formula, symmetry, functional, volume [Å³/atom]
Gd4Rb3CsS8, R-3m, hybrid DFT (HSE06), 28.6